- Nb5Al (space group Cmmm), (010) surface, 20.4 Å film: DFT-LDA workfunction 4.4 eV
- NiCuAl$_{3}$ (space group #156), neutral Cu$_{Ni}$ center, 30-atom supercell, elemental reference states: HSE06 hybrid DFT (remark: doubtful: it includes the strain energy of another functional's geometry) formation energy E$_{f}$ 1.5 eV
- PbTi3O7 (space group P21/m): DFT (PBEsol) mean atomic volume 12 Å^3/atom
- TaNbW$_{2}$ (space group #225), (110) slab, film 9.1 angstroms in thickness: HSE06 hybrid DFT workfunction 4.9 eV
- GeTe, sheet: HSE06 hybrid DFT ionization potential 5.1 eV
- Te$_{2}$As$_{2}$S (space group #2), sheet, 2-layer: HISS ionization potential 5.7 eV
- HfAgZn (space group #189): DFT (PBEsol) bulk modulus K 123 GPa
- stannite-type Cu$_{2}$HgGeTe$_{4}$, (100) slab, film 15.3 angstroms in thickness: r2SCAN+rVV10 ionization potential 4.8 eV
- Al$_{2}$B$_{2}$PAs$_{3}$ (space group #1): DFT (PBEsol) (remark: doubtful: it relaxed to a cell whose proportions differ from the given one's by over 8%) mean atomic volume 17 Å^3/atom
- Zn$_{2}$GaNO$_{2}$ (space group #36), Cd$_{Ga}$ center, sublattice concentration 1/6: MACE-MPA-0+D3(BJ) (machine-learned potential) ΔE$_{sub}$ 2.5 eV
- BaSr (space group #164), (10$\bar{1}$0) slab, film 3.7 angstroms in thickness: DFT (PBEsol) workfunction 2.5 eV
- Y$_{2}$AuCuSi$_{2}$ (space group #187): DFT (PBEsol) (remark: without LO-TO splitting) highest optical phonon frequency at Γ 356 1/cm
- La$_{2}$Ir$_{2}$Ni (space group #12), Co$_{Ir}$ center, sublattice concentration 1/12: PET-OMat-S (machine-learned potential) ΔE$_{sub}$ 1.2 eV
- Y$_{3}$NiCu$_{2}$Al$_{3}$ (space group #189): DFT (PBEsol) lowest zone-center optical phonon frequency (negative if imaginary) 116.3 1/cm
- TiNb$_{3}$C$_{2}$N$_{2}$ (space group #139): r2SCAN meta-GGA unit cell dimension a 4.410 Å, c lattice constant 8.814 Å, mass density 7.336 g/cm³, ⟨d$_{NN}$⟩ 2.184 Å, shortest interatomic distance d$_{min}$ 2.151 Å
- La$_{3}$P$_{2}$S (space group #164), (11$\bar{2}$0) slab, film 10.5 angstroms in thickness: r2SCAN meta-GGA DOS within ~0.2 eV of E$_{F}$ 0.235 states/eV per atom
- RaCd$_{2}$As$_{2}$ (space group #164): r2SCAN+rVV10 m$_{h}$* (harmonic average over directions) 0.101 m₀
- RhPCl$_{2}$ (space group #156), sheet, 1-layer slab: r2SCAN+D3(BJ) formation energy from the elements -0.9 eV/atom
- Rh$_{3}$In (space group #139), (100) slab, film 3.9 angstroms in thickness: DFT (PBEsol) DOS within ~0.2 eV of E$_{F}$ 1.439 states/eV per atom
- corundum-type gallium sesquioxide, (0001) slab, film 9.0 angstroms in thickness: PBEsol+D3 (remark: doubtful: it includes the strain energy of another functional's geometry) surface formation energy 1.7 J m-2
- Ti$_{3}$Te (space group #223), neutral V$_{Ti}$ center, 32-atom host supercell, Ti-rich regime: r2SCAN+SOC (remark: doubtful: it includes the strain energy of another functional's geometry) formation energy E$_{f}$ 1.1 eV
- InGa5P4As2 (space group C222), neutral Ga interstitial, 24-atom cell, from the pure elements: DFT (PBEsol) formation energy E$_{f}$ 3.1 eV
- ZrTaIr$_{6}$ (space group #123), neutral Zr$_{Ir}$ center (site 1 of 2), 32 atoms/cell: rev-vdW-DF2 DOS within ~0.4 eV of E$_{F}$ 0.575 states/eV per atom
- CaPdGa11 (space group P-1), neutral Ga vacancy (12-fold site), 26-atom cell, from the pure elements: MACE-MPA-0 (machine-learned potential) formation energy E$_{f}$ -0.1 eV
- RuNiCu (space group #156), Ir$_{Ru}$ center, sublattice concentration 1/9: r2SCAN meta-GGA unit cell dimension a 2.595 Å, c lattice constant 6.212 Å, mean distance between the dopant and its 12 nearest neighbours 2.596 Å, lattice volume change on a per-atom basis 0.278 %
- MnFe$_{2}$Pt (space group #139), (100) slab, film 3.6 angstroms in thickness: PBEsol+SOC (remark: not the ground state) DOS within ~0.2 eV of E$_{F}$ 1.024 states/eV per atom, maximum local spin moment 3.877 μ_B, maximum magnitude of the site-projected orbital moment 0.093 μ_B
- tetragonal dizinc titanate, Ag$_{Zn}$ center (6-fold site), sublattice concentration 1/8: DFT (PBEsol) (remark: doubtful: the moment doesn't fit the electron count, so bands are partly filled on this k-mesh) calculated largest gap near E$_{F}$ 0.951 eV, calculated energy of the lowest unoccupied state relative to the highest occupied state 0.000 eV [lab value: undoped Zn2TiO4 (cubic inverse spinel, Fd-3m): optical gap = 3.44 eV (direct Tauc plot, phase assigned within multiphase powder, diffuse reflectance Tauc plot)]
- Zr$_{4}$Ru (space group #87): r2SCAN meta-GGA DOS within ~0.4 eV of E$_{F}$ 1.016 states/eV per atom
- LaNiBi (space group #216), (110) slab, film 9.4 angstroms in thickness: rMS-RPBEl calculated band-gap energy 0.5 eV
- Lu$_{2}$ScAlO$_{6}$ (space group #146), Hf$_{Sc}$ center, sublattice concentration 1/4: BEEF-vdW net spin magnetisation per cell 1 μ_B, maximum local spin moment 0.196 μ_B
- Sc$_{3}$Pd$_{2}$Al$_{3}$Si (space group #189), (10$\bar{1}$0) slab, film 12.2 angstroms in thickness: r2SCAN meta-GGA surface formation energy 1.6 J m-2
- Sc$_{4}$RuRh$_{2}$Sn (space group #166), neutral V$_{Sc}$ center (11-fold site), 32 atoms/cell: HSE06 hybrid DFT DOS within ~0.4 eV of E$_{F}$ 0.427 states/eV per atom